Calculated properties

[MACE-MPA-0 (machine-learned potential)] Ba2AlTaO6 (space group P4/mmm): VRH shear modulus G = 96.42 GPa, Young's modulus E in the Hill approximation = 237.7 GPa, Poisson's ratio ν_H in the Hill approximation = 0.233, aggregate compressional wave velocity V_P = 6.209 km s⁻¹, transverse sound velocity v_t of the polycrystalline aggregate = 3.666 km s⁻¹, Debye temperature from elastic constants = 509.2 K
[PET-OMat-S (machine-learned potential)] HfSiC2 (space group P3m1): average volume per atom = 13.3 Å³ per atom
[GFN1-xTB (tight binding)] Ga3AlAs4 (space group P3m1), uniaxially strained by +1.2% along [0001]: minimum optical phonon frequency ω_min at the Γ point (imaginary modes negative) = 40.06 cm^-1
[r²SCAN+D3(BJ)-ATM] CdCl2 (space group R-3m): minimum optical phonon frequency ω_min at the Γ point (imaginary modes negative) = 133.5 cm^-1, direction-averaged optical dielectric constant = 3.239, static refractive index n(0) averaged over directions = 1.800, n_e − n_o = -0.154 [experiment: refractive index = 1.85 (at 589 nm, middle principal value)]